First-principles data

Ti₂₄N₃₁ (space group C2/m) by r2SCAN → bulk modulus B 166 GPa
SrBeF4 (space group I41/a) by r2SCAN → bulk modulus B 82 GPa
Y₄Si₃ (space group I4̄3d) by r2SCAN → bulk modulus B 73 GPa
RbBa₃NbO₆ (space group R3̄c) by r2SCAN → bulk modulus B 72 GPa
Pt₂SbTe₃ (space group R3̄) by r2SCAN → bulk modulus B 103 GPa
Ba₁₂V₄O₁₉ (space group C2/m) by r2SCAN → bulk modulus B 74 GPa
BaBiO₃ (space group P2₁/c) by r2SCAN → bulk modulus B 74 GPa; vs expt.: BaBiO3 (C2/m): bulk modulus 157 GPa (high-pressure X-ray diffraction)
Li₉Ti₂₀N₃₀ (space group C2) by r2SCAN → bulk modulus B 198 GPa
Nb₉O (space group Im3̄m) by r2SCAN → bulk modulus B 187 GPa
Hf₄Ir₂Pd₂Sn₂SbAs (space group Pm) by r2SCAN → bulk modulus B 152 GPa
Gd₂UO₆ (space group P3̄m1) by r2SCAN → bulk modulus B 174 GPa
Pb₁₂Ti₁₁TcO₃₅F (space group P4mm) by r2SCAN → bulk modulus B 77 GPa